* Si2N2O (Cmc21), O on N's site next to a vacancy of Si: DFT (r2SCAN) (remark: O_N–v_Si can rearrange into a lower defect; the host may rearrange around v_Si(-2); v_Si can rearrange into a lower defect) E_bind (O_N^{+1} + V_Si^{-2} ⇌ (O_N-V_Si)^{-1}, positive = bound) 3.63 eV
* Sr3As4 (Fdd2), small electron polaron: r2SCAN+rVV10 (remark: no self-trapped carrier was found) polaron binding energy 0.00 eV
* β-trilithium tantalate, Ta_i center: hybrid DFT (HSE06) ε(+1/0) − Ev 4.97 eV, Ec − ε(+1/0) 1.24 eV
* Sr3(AsO4)2 (R-3m), (01-12) surface, ending in O over Sr, O and As, from the bulk band edges: DFT (r2SCAN) CBM depth below vacuum 1.7 eV
* In2AlN3 (Cmc21), N_i center, assuming phase equilibrium with the bulk decomposition products: r2SCAN with HSE06 band edges E_form (EF at midgap) 3.21 eV
* indium gallium zinc oxide (InGaZnO4) (P2/m), Si_Ga–F_i center, long-range-ordered alloy: DFT (r2SCAN) (remark: Si_Ga–F_i can rearrange into a lower defect; F_i can rearrange into a lower defect) E_bind (Si_Ga^{+1} + F_i^{0} ⇌ (Si_Ga-F_i)^{+1}, positive = bound) -0.04 eV
* Sr3ZnCoO6 (C2/c), (110) facet, terminated by O over SrZn, O, Sr and O, from the bulk band edges: hybrid DFT (HSE06) CBM depth below vacuum 2.4 eV
* Mg2Au3Al (Cmmm), (010) facet, terminated by Mg over Au: DFT (r2SCAN) E_vac − EF 4.0 eV
* monoclinic hafnium(IV) oxide, C_O–Ti_Hf center: hybrid DFT (HSE06) metastable ε(−1/−2) − Ev 2.97 eV, metastable Ec − ε(−1/−2) 2.72 eV
* Zr6RhBi2 (P-62m), (11-20) facet, terminated by Zr over 2 Zr: DFT (r2SCAN) E_vac − EF 3.7 eV
* BaAl2O4 (P6322): DFT (r2SCAN) nearest-neighbour Al–O distance 1.74 Å, nearest-neighbour Ba–O distance 2.89 Å
* AuSnIrS3 (Cmcm), (001) surface, ending in half a plane of AuSnS over S: DFT (r2SCAN) specific surface energy 0.5 J/m²